Simulation summary

B-doped a-Co₀.₅₀Si₀.₅₀/Si contact sample 4 (dopant on Si site 3, layer 1, coordination: 3 Co + 2 Si) was studied in a tunnelling model on HSE06 with spin–orbit coupling, where its log10(ρc [Ω·cm²]) equals -9.07.

the Cu Σ5(210) GB with interstitial C (site 2) and substitutional S (large-volume site) was studied in LDA (CP2K, on a learned potential's structure), where its specific resistance AR equals 0.81 fΩ m².

a (112̄3) Ru GB with C solute in interstitial void 3 was studied in r²SCAN (CP2K, on a learned potential's structure, mesh ang: 28, transmission mesh ang: 130), where its specific resistance AR equals 0.595 fΩ m².

Within r²SCAN (our DFT code, on a learned potential's structure, cutoff ev: 550, lead ang: 30, mesh ang: 28, transmission mesh ang: 130), a Σ5(210) grain boundary in Cu with substitutional S at the loose site is found to have a specific resistance AR of 0.854 fΩ m².

Within CCSD(T) (PySCF, jul-cc-pV(D+d)Z), H₃Si–OH bond insertion by GaCl is found to have a complex binding energy of 30.49 kJ/mol.

Within r²SCAN (our DFT code, on a learned potential's structure, coarse mesh), a Σ13(320) grain boundary in Mo, second form, with C in hole 1 and C in hole 2 is found to have an energy of segregation per defect of -2.35 eV.

atomic oxygen on the Ir monolayer supported on Pt(111) at a strain of -3% was studied in BEEF-vdW (Quantum ESPRESSO, free layers: 2, k points: 12, layers: 4), where its adsorption energy E_ads of O at 1/4 monolayer equals -1.93 eV and its adsorption energy of oxygen on increasing the coverage from 1/4 to 1/2 ML equals -1.42 eV.

Within HSE06 (VASP, on relaxed structures, arrangements: 3, hybrid on mesh: True), As migration along the Si⁰–Si²⁺–O path at the Si(001)/SiO₂ interface under -1.2% strain (model A, entry 32, Si–Si distance 2.36 Å, Si–O–Si angle 142°) is found to have a reaction energy of the hop of 0.300 eV.

the O-substituted (101̄3) grain boundary of Ru (large-volume site) was studied in r2SCAN, where its energy of segregation per defect equals -0.34 eV, its specific grain-boundary energy equals 0.55 J/m² and its excess volume per unit grain boundary area equals 0.783 Å.

a Σ19(116) grain boundary in Mo with O at interstitial site 1 was studied in r2SCAN, where its excess volume per unit grain boundary area equals 0.387 Å and its specific resistance AR equals 0.929 fΩ m².

the oxygen-decorated Σ11(113) boundary in copper (interstitial site no. 1, supercell of 2 base cells) was studied in r2SCAN, where its energy of segregation per defect equals -0.66 eV, its specific grain-boundary energy equals -0.14 J/m² and its excess volume per unit grain boundary area equals 0.426 Å.

O/Tc(1 ML)/Ag(111) was studied in the mean of r²SCAN and BEEF-vdW, where its adsorption energy E_ads of O at 1/4 monolayer equals -4.54 eV, its adsorption energy of oxygen on increasing the coverage from 1/4 to 1/2 ML equals -3.90 eV and its ΔE for exchanging the top two layers in the presence of oxygen equals 1.3 eV/atom.

silicon diffusion via Si¹⁺-O-Si⁴⁺ at the model A SiO₂/Si(110) interface (across 28, Si-O-Si bond angle 150°) was studied in r²SCAN (VASP, relaxed, force limit: 0.015), where its activation barrier E_a for the diffusion jump equals 2.39 eV.

Within r2SCAN, a Σ5 twist (100) grain boundary in Mo, second form is found to have a specific grain-boundary energy of 2.576 J/m² and an excess volume per unit grain boundary area of 0.325 Å.

H₃C–SiH₃ bond insertion by SiHF was studied in CCSD(T) at the basis limit, where its ΔE‡ for insertion equals 78.86 kJ/mol, its ΔE_rxn equals -192.36 kJ/mol and its attacker singlet/triplet gap equals 167.30 kJ/mol.

a (10-11) grain boundary in Ru with N in hole 3, in a 2-fold cell was studied in r2SCAN, where its energy of segregation per defect equals -0.61 eV, its specific grain-boundary energy equals 0.2 J/m² and its excess volume per unit grain boundary area equals 0.261 Å.

Within HSE06 with spin–orbit coupling, sample 23 of the Si₀.₅Ge₀.₅/amorphous Ti₀.₅₀(Si,Ge)0.50 junction with P in place of Si at site 1 of plane 3 (coordination shell: 4 Si) is found to have an E_seg relative to the bulk of -0.78 eV and an electron barrier height shift of -0.719 eV.

silicon contacted by amorphous Co₀.₅₀Si₀.₅₀ (sample 2) with P in place of Si at site 3 of plane 3 (4 neighboring Si atoms) was studied in a tunnelling model on HSE06 with spin–orbit coupling, where its log10(ρc [Ω·cm²]) equals -9.31.

Within r2SCAN, silicon contacted by amorphous Co₀.₅₀Si₀.₅₀ (sample 3) with Al in place of Si at site 4 of plane 3 (4 neighboring Si atoms) is found to have a ΔV on dopant incorporation of 2.73 Å3, a residual energy following removal of the dopant impurity of -0.022 eV and an unsigned residual change in volume following dopant removal of 0.54 Å3.

Within LDA (CP2K, unrelaxed, basis: double-ζ polarised, mesh ang: 28, reach ang: 12, transmission mesh ang: 130), the (112̄3) grain boundary of ruthenium is found to have a specific resistance AR of 0.65 fΩ m².

an amorphous Ti₀.₅₀(Si,Ge)0.50 contact on Si₀.₅Ge₀.₅ (sample 10) with S next to 3 Ti, 1 Ge and 3 Si atoms at void site 3 of the film was studied in r²SCAN (VASP, unrelaxed), where its E_seg relative to the bulk equals 2.39 eV and its electron barrier height shift equals -0.02 eV.

Within r²SCAN (our DFT code, on VASP's structure), the arsenic dopant replacing silicon at film site 13, next to 6 Ti and 2 Si atoms, in sample 6 of an amorphous Ti₀.₅₀Si₀.₅₀ contact to silicon is found to have an E_seg relative to the bulk of -0.71 eV and an electron barrier height shift of 0.014 eV.

As for Ge in the film (site 5, with 5 Ti, 1 Ge and 1 Si as neighbours) at a contact of amorphous Ti0.33(Si,Ge)0.67 on Si0.5Ge0.5, sample 2 was studied in HSE06 with spin–orbit coupling, where its E_seg relative to the bulk equals -1.18 eV and its electron barrier height shift equals -0.018 eV.

Within LDA (SIESTA, on a learned potential's structure, single-ζ), the Cu Σ5(210) GB with interstitial C (site 2) and substitutional P (large-volume site) is found to have a specific resistance AR of 0.775 fΩ m².

Within the mean of r²SCAN and BEEF-vdW, atomic oxygen on the Ru monolayer supported on Ir(111) at a strain of +4% is found to have an adsorption energy E_ads of O at 1/4 monolayer of -3.15 eV, an adsorption energy of oxygen on increasing the coverage from 1/4 to 1/2 ML of -2.47 eV and a ΔE for exchanging the top two layers in the presence of oxygen of 0.20 eV/atom.

Within the mean of r²SCAN and BEEF-vdW, oxygen on a monolayer of Cr on Mo on Cr(110) at +3% strain (remark: a layer is far from its own lattice) is found to have a differential O adsorption energy from 1/2 to 1 ML of -3.10 eV and a ΔE for exchanging the top two layers in the presence of oxygen of 0.14 eV/atom.

Within r²SCAN (our DFT code, on a learned potential's structure, mesh ang: 32), the Cu Σ5(210) GB with interstitial C (site 1) in a 2× supercell is found to have an energy of segregation per defect of -0.89 eV.

Within kinetic Monte Carlo on BEEF-vdW (VASP), chemisorbed oxygen on Rh(111) dosed at 200 K with 30 L of O₂ is found to have a surface coverage of O atoms of 0.36 ML.